{"formula": "SiO2(101) surface (α-cristobalite) bearing 4.9 OH/nm² as single silanols", "case": "reaction O-Mn(iPr-amd)* + H2O + H2O → O-Mn(OH)* + HiPr-amd + H2O (co-reactant's ligand exchange; following O-H* + Mn(iPr-amd)2 → O-Mn(iPr-amd)* + HiPr-amd; the grafted Mn is bonded to one O and one OH of the surface; iPr-amd = N,N'-diisopropylacetamidinato), in-plane supercell area 1.63 nm²", "xc": "transition-state theory on rev-vdW-DF2//r²SCAN+rVV10", "remark": "r2SCAN+rVV10 missed its lab check on barriers; a barrierless path may exist; a lower path may exist; the products lie above the transition state", "log10 of the surface reaction rate constant in s⁻¹, starting from the adsorbed state, at 100 °C": 8.1, "log10 of the surface reaction rate constant in s⁻¹, starting from the adsorbed state, at 200 °C": 8.9, "log10 of the surface reaction rate constant in s⁻¹, starting from the adsorbed state, at 300 °C": 9.3, "log10 of the surface reaction rate constant in s⁻¹, starting from the adsorbed state, at 400 °C": 9.7}
{"formula": "amorphous Ga-Zn oxide (Ga:Zn = 5:1)", "case": "O atom (bonded to 4 Ga; 3.81 Å from the defect) at an O vacancy holding one H (charge +1; as H on metal; the missing O was bonded to 3 Ga; nearest metals Ga at 1.9 Å, Ga at 2.0 Å, Ga at 2.1 Å, Ga at 3.0 Å and Ga at 3.5 Å)", "xc": "LAK on r²SCAN geometries", "remark": "such values missed their lab check; a learned potential made the glass", "C_Q(¹⁷O) [MHz]": 1.73}
{"formula": "hydroxylated monoclinic HfO2(-111) slab carrying 2.3 terminal OH groups, 2.3 bridging OH groups and 2.3 H2O molecules per square nanometer of surface", "case": "C atom (bonded to 3 H and N; one of 4 alike) of intact adsorbed Hf(NEtMe)4, surface coverage 0.76 nm⁻²", "xc": "HSE06 ΔSCF on r²SCAN+rVV10 geometries", "remark": "not checked against measurements; at best metastable, as a reacted form is lower; a bond of the surface opens", "core-level shift of C 1s, referenced to C bonded to 3 H and N in isolated Hf(NEtMe)4, mean of 4 such atoms [eV]": -0.85}
{"formula": "a-Ga-Zn-O (cation ratio Ga:Zn = 1:2)", "case": "O atom (bonded to 1 Ga and 2 Zn; 2.92 Å from the defect) at an O vacancy (charge +2; the missing O was bonded to 1 Ga and 2 Zn; nearest metals Zn at 1.7 Å, Ga at 2.6 Å, Zn at 3.1 Å, Zn at 3.2 Å and Ga at 3.3 Å)", "xc": "r2SCAN", "remark": "not checked against measurements; a learned potential made the glass; without the cell's charged background, about 0.2 eV higher per unit of positive charge; with the core hole its sign may differ", "initial-state O 1s core-level shift (CLS) from the mean O binding energy in the defect-free film [eV]": -0.12, "O 1s BE shift (initial state only, same atom, defective minus pristine) [eV]": 0.41}
{"formula": "a Si dangling bond (backed by three Si) near the interface of HfO2 on Si(001)", "case": "0.7 Å into the Si from interface 2, the lower (001) face of Si against HfO2, total charge 0, reaction: Si-H + H2O → Si-OH + H2", "xc": "HISS", "remark": "one path at one site in one model; an end point may not be fully relaxed; the path dips below its end; not checked against measurements", "final-state energy relative to the isolated neutral passivated site and gas-phase H2O [eV]": -1.34}
{"formula": "near-interfacial O vacancy in the Al2O3/InP(001) heterostructure (In-terminated substrate)", "case": "4.6 Å into the amorphous Al2O3 from interface 1, the upper cation-terminated (001) face of InP against Al2O3, at a site bonded to 3 Al", "xc": "HISS", "remark": "one site in one model; shallow levels aren't counted; a charge may be bound only by the small cell; a lower structure may be missing", "charge state stable throughout the band gap of InP [e]": 2}
{"formula": "a single Nb adatom at a B step (with a triangular microfacet) of Pt(111)", "xc": "PBEsol", "remark": "the adatom is metastable, as it's lower once it enters or rearranges the surface", "nearest-neighbour distance to Pt at the foot of the step [angstrom]": 2.50, "Bader partial charge at the base of the step [e]": 1.41, "size of the Hirshfeld local spin moment at the step foot [μ_B]": 0.00}
{"formula": "pristine monoclinic ZrO2(-111)", "case": "C atom (in C12H10Co2O6; bonded to H, C and 2 Co) of reacted dicobalt hexacarbonyl tert-butylacetylene (rearranged), surface coverage 0.75 nm⁻²", "xc": "r²SCAN+rVV10", "remark": "other products may be lower", "internuclear distance of the carbon-hydrogen bond [angstrom]": 1.08, "carbon–carbon bond length [angstrom]": 1.42, "min. C-Co bond distance [angstrom]": 1.93, "max. C-Co bond distance [angstrom]": 1.97, "Δz above the uppermost heavy atom of the adsorbate-free surface [angstrom]": 3.7}